Simulation summary

At the DD-PBE0 + transition-state theory with r2SCAN prefactors level, V_O in a-InGaZnO₄ (cooling rate 3 K/ps) (168-atom cell, configuration 6) (remark: a learned potential made the glass; not checked against measurements) shows a log₁₀(D / cm² s⁻¹) at 100 °C for EF = E_CBM, including trapping at q = 0 of -24.1, a log₁₀(D / cm² s⁻¹) at 200 °C for EF = E_CBM, including trapping at q = 0 of -19.3, a log₁₀(D / cm² s⁻¹) at 300 °C for EF = E_CBM, including trapping at q = 0 of -16.2 and a log₁₀(D / cm² s⁻¹) at 400 °C for EF = E_CBM, including trapping at q = 0 of -14.0.

At the r2SCAN meta-GGA level, Cr on Si's site in alpha-quartz SiO2 (space group P3221) (net spin 3 μB at charge -1 and 4 μB at charge -2, in a metastable form at charge -2) (remark: one charge would lose its carrier to a band; such energies were too low in their lab check) shows a vertical optical ionization energy, electron to the conduction band, initial charge state -2 of 1.40 eV and a vertical emission energy for radiative capture of a hole by the defect in charge state -2 of 5.21 eV.